With PBEsol, we obtain for CoAgCu (Imm2) (at 3 GPa) a net magnetic moment μ of 0.5 μ_B/atom.
With SCC-DFTB (tight binding), we obtain for BC8 Si (-1% biaxial strain in the (001) plane) an energy relative to the unstrained structure of 2.567 meV per atom and a mean in-plane stress (negative in compression) of -2.260 GPa.
Calculations on ScGaAl$_2$N$_4$ (Pm) (+1.5% uniaxial strain along [010]) with PET-MAD-S 1.6 (machine-learned potential) yield a V/N of 12 Å³/atom.
Calculations on an isolated sheet of WMoSe$_3$Te with RPBE yield a direction-averaged hole mass m$_h$ (harmonic mean) of 0.562 m₀.